Relaxed structures from a DFT study of interstitial H near the interface of GeO2 on Ge(001)

They can include metastable forms and reference structures, such as a clean host or a free molecule. Learned potentials proposed many of the starting structures, and made any amorphous part.

A periodic cell (Ge124H7O63, net moment 1 μB), relaxed in r2SCAN:
194
Lattice="11.3532 0 0 0 11.3532 0 0.4811 -0.3806 28.5721" pbc="T T T"
H 4.353 9.313 0.085
O 5.324 4.508 0.165
Ge 3.517 4.354 0.274
O 5.783 0.535 0.578
O 8.578 8.251 0.81
O 3.394 2.656 0.938
H 11.185 5.417 1.034
Ge 7.098 1.502 1.282
Ge 1.972 7.527 1.311
Ge 9.707 9.547 1.319
Ge 2.027 1.628 1.443
Ge 10.215 4.347 1.535
Ge 3.866 9.191 1.509
Ge 7.45 7.111 1.658
H 4.881 3.963 2.535
Ge 2.95 5.653 2.627
Ge 8.543 11.301 2.638
Ge 0.152 8.477 2.692
Ge 3.07 11.181 2.742
Ge 0.228 2.746 2.75
Ge 5.866 2.858 2.938
Ge 5.745 8.36 2.865
Ge 8.757 5.588 3.02
Ge 10.107 1.267 4.087
Ge 1.615 4.211 4.144
Ge 4.502 1.253 4.197
Ge 4.411 6.864 4.232
Ge 1.546 9.884 4.181
Ge 7.202 9.882 4.162
Ge 10.223 7.051 4.26
Ge 7.338 4.141 4.364
Ge 3.038 2.739 5.545
Ge 8.785 2.684 5.641
Ge 2.992 8.402 5.575
Ge 8.691 8.468 5.569
Ge 0.135 11.262 5.61
Ge 5.849 5.538 5.702
Ge 0.248 5.597 5.66
Ge 5.877 11.252 5.679
Ge 1.587 1.348 6.982
Ge 10.166 4.151 7.043
Ge 7.285 7.036 7.01
Ge 4.426 9.811 7.024
Ge 7.322 1.309 7.068
Ge 4.427 4.108 7.07
Ge 1.637 7.003 7.077
Ge 10.086 9.847 7.051
Ge 2.998 -0.089 8.397
Ge 8.7 5.593 8.405
Ge 8.703 -0.101 8.511
Ge 0.217 2.742 8.469
Ge 5.876 2.715 8.469
Ge 3.039 5.564 8.493
Ge 0.168 8.413 8.454
Ge 5.865 8.419 8.457
Ge 7.294 4.184 9.839
Ge 1.612 9.84 9.837
Ge 4.42 1.298 9.852
Ge 10.151 1.325 9.895
Ge 1.613 4.145 9.916
Ge 4.473 6.991 9.894
Ge 10.098 6.982 9.868
Ge 7.264 9.832 9.91
Ge 0.221 -0.123 11.287
Ge 5.797 -0.112 11.295
Ge 3.049 2.718 11.319
Ge 8.725 2.796 11.255
Ge 5.877 5.553 11.303
Ge 11.517 5.572 11.294
Ge 3.04 8.443 11.27
Ge 8.687 8.396 11.312
Ge 7.223 1.402 12.583
Ge 1.608 7.017 12.649
Ge 1.651 1.258 12.731
Ge 4.452 4.157 12.748
Ge 7.258 6.974 12.737
Ge 10.154 9.814 12.693
Ge 10.124 4.165 12.754
Ge 4.403 9.838 12.782
Ge 8.647 -0.029 13.893
Ge 0.236 2.687 14.093
Ge 2.988 5.608 14.091
Ge 0.251 8.391 14.143
Ge 5.877 2.728 14.161
Ge 8.701 5.607 14.174
Ge 5.802 8.37 14.16
Ge 3.013 -0.114 14.292
Ge 7.338 9.865 15.319
Ge 10.082 1.249 15.382
Ge 1.648 4.123 15.497
Ge 7.284 4.173 15.583
Ge 4.288 7.022 15.632
Ge 10.2 6.967 15.581
Ge 4.544 1.269 15.667
Ge 1.574 9.779 15.748
Ge 9.185 8.949 16.587
Ge 10.905 10.772 16.743
Ge 8.97 2.884 16.798
Ge 6.051 -0.225 16.909
Ge 3.353 3.042 16.926
Ge 11.378 5.265 16.905
Ge 5.657 5.462 16.896
O 10.138 4.08 17.34
Ge 2.966 8.399 17.303
O 4.506 4.259 17.541
H 6.936 0.618 17.824
H 0.618 5.639 18.243
O 6.399 6.444 18.188
O 8.414 8.834 18.195
O 8.474 2.153 18.342
O 10.809 0.171 18.366
O 2.526 2.476 18.39
Ge 4.724 9.725 18.394
O 2.117 7.442 18.615
O 3.973 11.091 19.242
O 10.695 7.51 19.344
O 6.74 3.898 19.558
Ge 9.21 8.405 19.688
O 5.528 8.752 19.655
O 1.119 9.757 19.696
Ge 8.247 3.015 19.835
Ge 6.373 7.225 19.758
Ge 0.972 8.019 19.824
Ge 11.083 10.804 19.926
Ge 2.609 2.963 20.065
O 9.631 4.005 20.192
O 3.844 4.171 20.303
O 1.121 3.765 20.468
O 7.974 7.465 20.467
O 9.727 9.854 20.536
Ge 5.51 4.41 20.715
Ge 3.97 0.227 20.907
O 5.648 6.138 20.94
O 11.498 0.747 20.982
O 2.858 1.556 21.064
O 8.036 1.911 21.172
O 5.595 0.7 21.344
Ge 10.961 3.902 21.317
O 1.237 7.617 21.506
O 3.493 10.218 21.878
Ge 6.563 1.921 22.122
O 10.885 5.448 22.075
O 5.882 3.536 22.186
O 10.706 2.765 22.613
O 5.668 8.406 22.586
Ge 11.238 1.106 22.672
Ge 0.4 6.752 22.795
Ge 4.402 9.494 23.175
O 10.052 -0.004 23.253
O 3.424 2.816 23.598
O 10.407 7.572 23.614
O 1.281 0.986 23.722
O 7.678 6.405 23.707
O 6.958 1.538 23.76
Ge 6.088 7.161 23.774
H 3.898 3.586 23.936
O 1.669 6.272 23.905
O 4.635 6.134 23.959
O 3.203 8.633 24.108
O 4.995 10.828 24.142
Ge 6.532 0.098 24.645
Ge 2.116 2.249 24.6
Ge 9.214 6.715 24.609
Ge 3.159 6.946 24.56
O 7.892 10.353 24.592
Ge 9.484 -0.276 24.891
O 1.049 3.595 24.894
O 10.056 5.24 25.057
O 5.992 8.207 25.191
O 10.405 9.774 25.577
H 9.449 0.977 25.739
O 2.821 1.555 26.047
Ge 11.248 4.33 25.966
O 8.693 7.584 26.051
O 6.397 0.661 26.298
O 3.071 6.714 26.295
O 1.641 10.254 26.422
Ge 7.048 7.972 26.549
O 10.427 2.995 26.773
O 11.8 7.763 26.872
Ge 11.497 9.475 26.878
Ge 2.647 0.156 27.07
O 0.821 5.147 27.218
O 6.332 6.572 27.318
Ge 1.71 6.667 27.439
O 4.175 10.733 27.434
O 6.888 9.431 27.502
O 8.312 4.518 27.598
Ge 5.915 10.912 27.555
Ge 9.401 3.26 28.189
Ge 7.011 5.375 28.426
O 10.811 9.947 28.422
O 1.793 0.656 28.511
O 8.5 1.762 28.477

A periodic cell (Ge124H7O63, charge +1), relaxed in r2SCAN:
194
Lattice="11.3532 0 0 0 11.3532 0 0.4811 -0.3806 28.5721" pbc="T T T"
Ge 3.515 4.32 0.121
H 4.364 9.302 0.072
O 5.325 4.503 0.161
O 5.787 0.529 0.575
O 8.573 8.254 0.812
O 3.382 2.688 0.954
H 11.19 5.416 1.032
Ge 7.094 1.508 1.266
Ge 2.005 7.482 1.288
Ge 9.717 9.536 1.305
Ge 2.028 1.632 1.424
Ge 10.216 4.343 1.517
Ge 3.877 9.179 1.495
Ge 7.448 7.1 1.643
H 4.837 4 2.529
Ge 8.552 11.303 2.641
Ge 0.229 2.748 2.742
Ge 2.992 5.631 2.667
Ge 0.175 8.442 2.687
Ge 3.071 11.175 2.721
Ge 5.839 2.878 2.917
Ge 5.749 8.357 2.861
Ge 8.756 5.579 3.007
Ge 10.106 1.275 4.08
Ge 1.614 4.21 4.137
Ge 7.201 9.887 4.147
Ge 4.494 1.258 4.174
Ge 4.411 6.882 4.246
Ge 10.215 7.046 4.244
Ge 1.544 9.884 4.162
Ge 7.322 4.145 4.348
Ge 3.029 2.738 5.551
Ge 8.776 2.691 5.639
Ge 2.983 8.425 5.588
Ge 8.685 8.469 5.568
Ge 0.131 11.263 5.605
Ge 5.845 5.547 5.71
Ge 0.244 5.61 5.665
Ge 5.872 11.26 5.673
Ge 1.585 1.339 6.98
Ge 10.169 4.152 7.035
Ge 7.289 7.034 7.011
Ge 4.431 9.818 7.024
Ge 10.088 9.846 7.04
Ge 7.321 1.308 7.059
Ge 4.427 4.106 7.065
Ge 1.64 7.006 7.074
Ge 2.997 -0.086 8.408
Ge 8.705 5.597 8.414
Ge 8.704 -0.103 8.514
Ge 0.214 2.738 8.472
Ge 5.876 2.714 8.475
Ge 3.04 5.563 8.5
Ge 0.165 8.418 8.464
Ge 5.867 8.421 8.463
Ge 7.297 4.183 9.838
Ge 1.614 9.839 9.84
Ge 4.421 1.299 9.855
Ge 10.15 1.323 9.895
Ge 1.611 4.143 9.914
Ge 4.473 6.993 9.894
Ge 10.101 6.984 9.872
Ge 7.266 9.832 9.911
Ge 0.22 -0.122 11.298
Ge 5.798 -0.111 11.305
Ge 3.047 2.717 11.33
Ge 8.723 2.796 11.264
Ge 5.879 5.555 11.31
Ge 11.52 5.572 11.305
Ge 3.041 8.443 11.282
Ge 8.688 8.398 11.323
Ge 7.225 1.399 12.589
Ge 1.653 1.255 12.738
Ge 1.611 7.015 12.657
Ge 7.26 6.974 12.743
Ge 10.16 9.808 12.701
Ge 4.455 4.156 12.751
Ge 10.126 4.164 12.758
Ge 4.405 9.839 12.787
Ge 8.648 -0.032 13.905
Ge 0.237 2.688 14.106
Ge 2.993 5.606 14.105
Ge 5.878 2.726 14.173
Ge 8.703 5.607 14.186
Ge 0.256 8.387 14.158
Ge 5.802 8.37 14.172
Ge 3.014 -0.115 14.305
Ge 7.335 9.865 15.328
Ge 10.083 1.248 15.387
Ge 1.647 4.127 15.505
Ge 7.282 4.175 15.588
Ge 4.287 7.027 15.641
Ge 10.199 6.969 15.591
Ge 4.545 1.269 15.676
Ge 1.575 9.78 15.757
Ge 9.182 8.952 16.601
Ge 8.965 2.881 16.808
Ge 10.905 10.776 16.755
Ge 6.051 -0.223 16.922
Ge 3.349 3.044 16.941
Ge 11.376 5.266 16.922
Ge 5.659 5.467 16.911
O 10.136 4.078 17.332
Ge 2.968 8.403 17.318
O 4.507 4.262 17.541
H 6.942 0.622 17.828
O 6.394 6.453 18.197
O 8.411 8.837 18.204
O 8.466 2.152 18.346
H 0.61 5.629 18.265
O 10.81 0.175 18.372
O 2.518 2.485 18.399
Ge 4.726 9.729 18.411
O 2.111 7.439 18.613
O 3.976 -0.253 19.246
O 10.694 7.513 19.338
O 6.751 3.909 19.565
Ge 9.211 8.407 19.697
O 5.53 8.756 19.666
O 1.12 9.757 19.687
Ge 8.252 3.016 19.844
Ge 6.374 7.228 19.774
Ge 0.969 8.02 19.826
Ge 11.087 10.806 19.933
Ge 2.612 2.97 20.077
O 9.649 3.991 20.18
O 3.858 4.169 20.297
O 1.135 3.784 20.487
O 7.977 7.466 20.476
O 9.731 9.855 20.541
Ge 5.518 4.412 20.725
Ge 3.972 0.233 20.913
O 11.502 0.75 20.986
O 5.649 6.14 20.952
O 2.856 1.558 21.069
O 8.041 1.913 21.179
O 5.597 0.705 21.346
Ge 10.965 3.904 21.323
O 1.233 7.619 21.506
O 3.493 10.221 21.877
Ge 6.567 1.922 22.128
O 10.87 5.454 22.072
O 5.888 3.538 22.195
O 10.711 2.768 22.62
O 5.665 8.406 22.579
Ge 11.237 1.106 22.676
Ge 0.391 6.754 22.793
Ge 4.4 9.494 23.173
O 10.051 -0.006 23.252
O 3.433 2.81 23.587
O 10.401 7.576 23.614
O 1.279 0.983 23.728
O 7.673 6.4 23.701
O 6.963 1.534 23.765
Ge 6.084 7.157 23.762
H 3.903 3.586 23.918
O 4.63 6.13 23.948
O 1.659 6.274 23.905
O 3.199 8.632 24.103
O 4.992 10.824 24.146
Ge 3.156 6.944 24.546
Ge 6.531 0.095 24.644
Ge 2.124 2.249 24.589
Ge 9.208 6.711 24.601
O 7.889 10.347 24.598
Ge 9.483 -0.281 24.889
O 1.065 3.601 24.889
O 10.054 5.238 25.049
O 5.983 8.2 25.182
O 10.403 9.767 25.576
H 9.45 0.97 25.741
Ge 11.249 4.326 25.949
O 2.834 1.556 26.039
O 8.686 7.574 26.049
O 6.39 0.658 26.297
O 3.069 6.712 26.285
O 1.645 10.248 26.422
Ge 7.041 7.968 26.536
O 10.431 2.989 26.758
O 11.794 7.764 26.904
Ge 11.497 9.476 26.873
Ge 2.646 0.158 27.057
O 0.811 5.142 27.213
O 6.322 6.57 27.313
Ge 1.709 6.655 27.42
O 6.878 9.421 27.5
O 4.167 10.739 27.459
Ge 5.912 10.905 27.548
O 8.316 4.518 27.582
Ge 9.404 3.259 28.167
Ge 7.008 5.369 28.405
O 10.811 9.953 28.42
O 1.787 0.677 28.493
O 8.497 1.764 28.466

A periodic cell (Ge124H7O63, net moment 1 μB), relaxed in r2SCAN:
194
Lattice="11.3532 0 0 0 11.3532 0 0.4811 -0.3806 28.5721" pbc="T T T"
O 5.188 4.694 0.105
H 4.414 9.303 0.093
O 5.926 0.569 0.42
Ge 7.76 0.654 0.361
O 3.232 2.785 0.823
O 8.636 8.244 0.836
H 11.215 5.471 1.094
Ge 2.11 7.387 1.28
Ge 9.873 9.41 1.423
Ge 1.997 1.655 1.453
Ge 4.413 3.933 1.502
Ge 10.24 4.373 1.523
Ge 3.906 9.162 1.509
Ge 7.49 7.12 1.674
H 6.989 1.859 2.324
Ge 3.059 5.579 2.729
Ge 0.284 8.296 2.708
Ge 3.058 11.161 2.718
Ge 8.692 11.175 2.663
Ge 0.225 2.768 2.775
Ge 5.777 8.357 2.883
Ge 5.911 2.714 2.985
Ge 8.754 5.562 3.026
Ge 10.108 1.287 4.105
Ge 4.449 1.22 4.238
Ge 1.607 4.208 4.2
Ge 1.546 9.853 4.17
Ge 7.216 9.882 4.174
Ge 4.434 6.905 4.292
Ge 10.228 7.001 4.292
Ge 7.263 4.177 4.366
Ge 3.016 2.721 5.582
Ge 8.731 2.695 5.625
Ge 2.992 8.412 5.602
Ge 8.704 8.457 5.576
Ge 0.136 11.247 5.604
Ge 0.235 5.567 5.707
Ge 5.869 11.236 5.693
Ge 5.837 5.561 5.754
Ge 1.579 1.32 7.005
Ge 7.299 7.035 7.04
Ge 7.308 1.304 7.075
Ge 4.418 4.099 7.091
Ge 10.137 4.123 7.057
Ge 1.631 6.998 7.094
Ge 4.429 9.798 7.05
Ge 10.089 9.841 7.059
Ge 3.003 -0.104 8.417
Ge 8.7 5.576 8.425
Ge 8.695 -0.109 8.512
Ge 0.195 2.715 8.477
Ge 5.87 2.706 8.483
Ge 3.028 5.556 8.508
Ge 0.167 8.405 8.466
Ge 5.865 8.408 8.479
Ge 4.414 1.291 9.865
Ge 10.136 1.309 9.911
Ge 1.594 4.132 9.916
Ge 7.285 4.174 9.854
Ge 4.467 6.977 9.908
Ge 10.094 6.974 9.879
Ge 1.608 9.83 9.851
Ge 7.258 9.828 9.921
Ge 0.213 -0.136 11.296
Ge 5.79 -0.119 11.306
Ge 3.035 2.709 11.319
Ge 8.714 2.784 11.267
Ge 5.869 5.539 11.315
Ge 11.508 5.561 11.3
Ge 3.033 8.431 11.28
Ge 8.679 8.386 11.314
Ge 7.211 1.394 12.595
Ge 1.642 1.25 12.734
Ge 1.598 7.004 12.656
Ge 7.251 6.966 12.742
Ge 10.144 9.8 12.696
Ge 4.436 4.144 12.751
Ge 10.114 4.157 12.761
Ge 4.395 9.829 12.788
Ge 8.64 -0.041 13.891
Ge 11.583 2.678 14.094
Ge 2.977 5.594 14.093
Ge 0.237 8.378 14.146
Ge 5.857 2.716 14.166
Ge 8.693 5.601 14.179
Ge 5.794 8.36 14.162
Ge 3.003 -0.122 14.294
Ge 7.33 9.857 15.316
Ge 10.078 1.235 15.375
Ge 1.636 4.115 15.501
Ge 7.267 4.165 15.576
Ge 4.28 7.007 15.627
Ge 10.191 6.958 15.591
Ge 4.529 1.258 15.677
Ge 1.56 9.77 15.741
Ge 9.173 8.944 16.588
Ge 10.896 10.764 16.746
Ge 8.955 2.87 16.772
Ge 3.333 3.033 16.933
Ge 11.364 5.25 16.912
Ge 5.644 5.449 16.896
Ge 6.04 11.113 16.906
O 10.11 4.073 17.325
Ge 2.948 8.38 17.282
O 4.494 4.246 17.542
H 6.916 0.594 17.837
O 6.387 6.427 18.191
O 8.392 8.838 18.193
O 8.464 2.127 18.31
H 0.594 5.598 18.262
O 10.81 0.161 18.37
O 2.481 2.495 18.396
Ge 4.702 9.704 18.37
O 2.091 7.415 18.582
O 3.942 11.078 19.201
O 10.667 7.497 19.323
O 6.744 3.878 19.534
O 5.496 8.734 19.641
Ge 9.191 8.401 19.681
O 1.108 9.726 19.688
Ge 8.247 2.985 19.805
Ge 6.356 7.217 19.756
Ge 0.95 7.988 19.796
Ge 11.081 10.783 19.926
Ge 2.598 2.957 20.076
O 9.64 3.956 20.176
O 3.845 4.158 20.291
O 1.128 3.753 20.543
O 7.955 7.467 20.465
O 9.718 9.842 20.535
Ge 5.513 4.385 20.695
Ge 3.952 0.2 20.869
O 5.66 6.11 20.942
O 11.505 0.713 20.992
O 2.862 1.54 21.056
O 8.029 1.859 21.121
O 5.583 0.659 21.299
Ge 10.936 3.858 21.341
O 1.221 7.552 21.468
O 3.467 10.18 21.82
Ge 6.559 1.877 22.071
O 10.831 5.406 22.097
O 5.894 3.498 22.155
O 5.645 8.363 22.502
O 10.646 2.702 22.616
Ge 11.257 1.067 22.684
Ge 11.72 6.725 22.768
Ge 4.381 9.444 23.107
O 10.158 -0.113 23.305
O 3.453 2.859 23.567
O 7.661 6.36 23.618
O 10.378 7.58 23.566
O 1.338 1.011 23.681
O 6.968 1.484 23.701
Ge 6.06 7.095 23.668
H 3.952 3.605 23.924
O 4.6 6.075 23.853
O 1.627 6.256 23.892
O 3.184 8.587 24.046
O 4.982 10.774 24.069
Ge 9.179 6.701 24.539
Ge 3.149 6.9 24.5
Ge 6.51 0.054 24.581
Ge 2.143 2.29 24.561
O 7.883 10.322 24.56
O 1.042 3.614 24.821
Ge 9.468 -0.31 24.907
O 10.054 5.256 25.011
O 5.935 8.124 25.094
H 9.398 0.991 25.682
O 10.265 9.762 25.771
Ge 11.262 4.358 25.906
O 2.831 1.618 26.025
O 8.632 7.553 25.977
O 6.288 0.636 26.211
O 3.11 6.663 26.235
O 1.533 10.413 26.359
Ge 6.988 7.951 26.46
O 10.427 3.042 26.723
O 0.559 7.801 26.845
Ge 11.517 9.49 26.929
Ge 2.574 0.255 27.065
O 0.824 5.16 27.177
O 6.303 6.605 27.328
Ge 1.77 6.642 27.399
O 6.781 9.428 27.369
O 4.058 10.772 27.502
Ge 5.797 10.908 27.486
O 8.312 4.603 27.582
Ge 9.431 3.358 28.149
Ge 7.012 5.438 28.433
O 1.733 0.751 28.514
O 8.41 1.985 28.506
O 10.983 9.877 28.555

A periodic cell (Ge124H7O63, charge +1), relaxed in r2SCAN:
194
Lattice="11.3532 0 0 0 11.3532 0 0.4811 -0.3806 28.5721" pbc="T T T"
O 4.974 4.823 0.054
H 4.37 9.267 0.052
O 5.824 0.529 0.552
O 3.031 2.852 0.715
O 8.566 8.216 0.769
H 11.16 5.413 1.001
Ge 7.299 1.269 1.242
Ge 2.042 7.415 1.253
Ge 9.777 9.439 1.278
Ge 1.913 1.632 1.4
Ge 4.183 4.015 1.407
Ge 10.189 4.347 1.505
Ge 3.859 9.157 1.468
Ge 7.425 7.113 1.63
Ge 5.697 2.52 2.591
Ge 0.216 8.384 2.626
Ge 2.95 5.626 2.741
Ge 8.648 11.143 2.656
Ge 3.016 11.162 2.674
Ge 0.173 2.747 2.752
Ge 5.732 8.364 2.848
Ge 8.791 5.651 2.98
H 6.394 3.688 3.501
Ge 10.085 1.252 4.083
Ge 1.511 9.868 4.138
Ge 4.417 1.186 4.196
Ge 1.553 4.193 4.184
Ge 7.19 9.852 4.169
Ge 4.409 6.909 4.265
Ge 10.248 7.075 4.267
Ge 7.481 4.393 4.556
Ge 3.011 2.734 5.543
Ge 8.746 2.639 5.649
Ge 2.96 8.416 5.572
Ge 8.69 8.468 5.574
Ge 0.121 11.25 5.596
Ge 0.209 5.584 5.682
Ge 5.858 11.236 5.667
Ge 5.793 5.617 5.797
Ge 1.572 1.333 6.981
Ge 4.397 9.812 7.026
Ge 7.267 1.299 7.083
Ge 4.397 4.093 7.088
Ge 10.124 4.146 7.055
Ge 1.611 7.005 7.079
Ge 7.296 7.074 7.064
Ge 10.074 9.851 7.057
Ge 2.981 -0.093 8.405
Ge 8.679 5.586 8.433
Ge 8.682 -0.101 8.509
Ge 0.194 2.732 8.464
Ge 5.848 2.713 8.49
Ge 3.011 5.568 8.495
Ge 0.151 8.412 8.458
Ge 5.84 8.443 8.481
Ge 1.593 9.836 9.843
Ge 4.391 1.295 9.864
Ge 10.128 1.323 9.897
Ge 1.585 4.145 9.914
Ge 7.269 4.181 9.857
Ge 4.454 6.988 9.898
Ge 10.084 6.984 9.879
Ge 7.245 9.846 9.926
Ge 0.201 -0.125 11.286
Ge 5.777 -0.106 11.308
Ge 3.021 2.721 11.319
Ge 8.708 2.793 11.262
Ge 5.854 5.553 11.312
Ge 11.499 5.571 11.299
Ge 3.022 8.441 11.272
Ge 8.668 8.396 11.313
Ge 7.204 1.405 12.592
Ge 1.628 1.259 12.73
Ge 1.592 7.013 12.652
Ge 7.241 6.975 12.741
Ge 10.135 9.812 12.694
Ge 4.427 4.156 12.751
Ge 10.106 4.165 12.758
Ge 4.385 9.836 12.785
Ge 8.628 -0.032 13.891
Ge 11.572 2.687 14.094
Ge 2.969 5.607 14.095
Ge 11.588 8.389 14.138
Ge 5.855 2.73 14.163
Ge 8.685 5.608 14.175
Ge 5.786 8.369 14.16
Ge 2.994 -0.113 14.287
Ge 7.322 9.863 15.319
Ge 10.065 1.245 15.375
Ge 1.632 4.12 15.499
Ge 7.265 4.175 15.58
Ge 4.277 7.02 15.629
Ge 10.189 6.965 15.58
Ge 4.527 1.265 15.666
Ge 1.56 9.778 15.737
Ge 9.17 8.945 16.581
Ge 10.891 10.767 16.73
Ge 8.949 2.878 16.785
Ge 3.338 3.038 16.925
Ge 11.362 5.26 16.907
Ge 5.642 5.462 16.898
Ge 6.036 11.126 16.907
O 10.112 4.081 17.32
Ge 2.957 8.401 17.288
O 4.494 4.254 17.532
H 6.922 0.621 17.816
O 6.378 6.445 18.188
O 8.404 8.829 18.188
O 8.458 2.15 18.328
H 0.594 5.618 18.252
O 10.802 0.162 18.351
O 2.513 2.477 18.389
Ge 4.71 9.723 18.394
O 2.097 7.423 18.571
O 3.961 11.094 19.236
O 10.681 7.491 19.335
O 6.738 3.903 19.555
Ge 9.202 8.396 19.68
O 5.508 8.747 19.653
O 1.114 9.734 19.669
Ge 8.244 3.018 19.822
Ge 6.359 7.223 19.761
Ge 0.964 7.997 19.794
Ge 11.082 10.787 19.906
Ge 2.607 2.969 20.062
O 9.633 4.004 20.172
O 3.847 4.173 20.294
O 1.125 3.776 20.471
O 7.963 7.464 20.463
O 9.727 9.842 20.524
Ge 5.509 4.407 20.719
Ge 3.968 0.233 20.9
O 11.509 0.728 20.958
O 5.649 6.134 20.95
O 2.861 1.564 21.064
O 8.04 1.906 21.152
O 5.598 0.688 21.339
Ge 10.955 3.891 21.305
O 1.261 7.573 21.465
O 3.492 10.226 21.874
Ge 6.572 1.91 22.106
O 10.876 5.422 22.099
O 5.88 3.521 22.184
Ge 11.225 1.085 22.642
O 10.69 2.742 22.588
O 5.686 8.413 22.557
Ge 0.427 6.729 22.765
O 10.032 -0.018 23.222
Ge 4.416 9.495 23.153
O 3.426 2.774 23.609
O 10.452 7.569 23.596
O 1.262 0.952 23.701
O 6.991 1.516 23.738
O 7.706 6.416 23.684
Ge 6.113 7.168 23.741
O 4.668 6.134 23.938
O 1.693 6.253 23.884
H 3.926 3.508 23.986
O 3.22 8.623 24.082
O 5.014 10.812 24.142
Ge 3.186 6.935 24.523
Ge 6.554 0.087 24.627
Ge 2.098 2.209 24.581
Ge 9.243 6.726 24.576
O 7.915 10.337 24.627
Ge 9.517 -0.292 24.874
O 1.017 3.552 24.856
O 10.044 5.251 25.093
O 6.021 8.219 25.157
O 10.487 9.771 25.524
H 9.503 0.955 25.734
Ge 11.255 4.314 25.941
O 2.767 1.501 26.037
O 8.742 7.624 26.012
O 6.395 0.662 26.278
O 3.088 6.718 26.263
Ge 7.096 8.002 26.497
O 1.714 10.125 26.472
O 10.397 3.01 26.762
O 11.778 7.705 26.931
Ge 11.514 9.425 26.862
Ge 2.629 0.119 27.069
O 0.869 5.09 27.193
O 6.397 6.596 27.262
Ge 1.736 6.618 27.393
O 6.896 9.432 27.489
O 4.176 10.779 27.516
Ge 5.92 10.907 27.524
O 8.098 4.312 27.645
Ge 9.373 3.218 28.174
Ge 6.936 5.393 28.409
O 10.774 9.909 28.385
O 1.719 0.578 28.499
O 8.659 1.622 28.474
